{"formula": "NaAsNI", "sg": "R3m", "xc": "r2SCAN", "formation energy [eV/atom]": 0.03}
{"formula": "Sc5InN6", "sg": "P2/m", "xc": "optB88-vdW", "remark": "doubtful: it includes the strain energy of another functional's geometry", "formation energy [eV/atom]": -1.84}